DFT results

[PBE] bcc Fe in Im-3m: ρ = 8.149 g cm⁻³, avg. NN distance rNN = 2.454 Å, cell parameter a = 2.834 Å, average nearest-neighbor distance at the 8-coordinate Fe site = 2.454 Å [measured: density = 7870 kg/m³ (at STP), a = 2.94 Å (δ (bcc), high-temperature phase)]
[PBE0] Sr3Ti2SnO9 in P4/mmm: calculated lowest direct bandgap = 4.443 eV
[PBEsol] Al3NP2 in P3m1: G_VRH = 47.08 GPa, modulus of elasticity (Hill average) = 122.5 GPa, single-crystal elastic constant C11 = 161.2 GPa, single-crystal elastic constant C12 = 68.47 GPa, single-crystal elastic constant C13 = 59.49 GPa, single-crystal elastic constant C33 = 232.1 GPa
[rigid-ion Morse (force field)] ZnSiO3 in R32: G_VRH = 73.44 GPa, modulus of elasticity (Hill average) = 198.2 GPa, single-crystal elastic constant C11 = 344.5 GPa, single-crystal elastic constant C12 = 187.5 GPa, single-crystal elastic constant C13 = 110.2 GPa, single-crystal elastic constant C33 = 472.9 GPa
[PET-OMat-S (machine-learned potential)] MoTe2, nanosheet, biaxial strain ε∥ = +4%: energy relative to the unstrained structure = 35.10 meV/atom, mean in-plane stress (σxx + σyy)/2 (negative in compression) = 3.517 N/m
[PBEsol] Fe3NiN in Pm-3m (remark: doubtful: the result may have an error that comes from the set-up or the analysis): highest spin moment of any atom = 2.116 μ_B
[PBE+U] BaEuGe4P4 in P42mc: volume per atom = 24 Å³ per atom
[r2SCAN+D3(BJ)] SnZnO2 in P4/nmm: electron band mass = 0.37 mₑ
[PET-OMat-S (machine-learned potential)] In4Al2P3Sb3 in Cm, +3% biaxial strain parallel to (001): energy relative to the unstrained structure = 15.77 meV/atom, average in-plane stress (σxx + σyy)/2 (tensile > 0) = 2.778 GPa
[PBE] NiAs-type MnSe in P63/mmc: lowest ω_opt(Γ) (< 0 if imaginary) = 82.97 1/cm
[PET-OMAD-S (machine-learned potential)] In3Ga4As7 in R3m: G_VRH = 29.64 GPa, modulus of elasticity (Hill average) = 75.93 GPa, single-crystal elastic constant C11 = 102.4 GPa, single-crystal elastic constant C12 = 37.64 GPa, single-crystal elastic constant C13 = 31.02 GPa, single-crystal elastic constant C33 = 115.3 GPa
[LDA] NaSb3O9 in P6/mmm, -1% biaxial strain parallel to (0001) (remark: doubtful): density of states within about 0.4 eV of the Fermi energy = 0.509 states/eV per atom
[r2SCAN] ordered WS0.5Se1.5 in P3m1: electron band mass = 0.47 mₑ
[r2SCAN] TiTaMo2 in P4/mmm: volume per atom = 16 Å³ per atom
[PBE] Zr5C2N3 in R-3m, +1.5% shear strain between [11-20] and [1-100]: calculated energy band gap = 0.0 eV
[r2SCAN] Sc2GaP3 in P-6m2: volume per atom = 19 Å³ per atom